First-principles data

* wurtzite ZnO with Ti on 4.17% of the cation sites and compensating vacancies on 4.17% of the cation sites, stress-free, one quasi-random Zn44Ti2O48 cell, uniform polarization reversal through the layered hexagonal structure: r²SCAN+rVV10 (remark: not checked against measurements) switching barrier 68.1 meV per formula unit, energy of the reversed state relative to the start, with the dopants left in place 0.0 meV per formula unit, spontaneous polarization (half the charge switched along c) 84.0 μC/cm²
* polar orthorhombic (Pca21) ZrO2 with Lu on 6.25% of the cation sites and compensating vacancies on 1.56% of the O sites, (001) film at -2% biaxial strain, one quasi-random Zr30Lu2O63 cell, uniform polarization reversal through the tetragonal structure: HSE06 on r²SCAN+rVV10 geometries (remark: not checked against measurements) switching barrier 29.8 meV per formula unit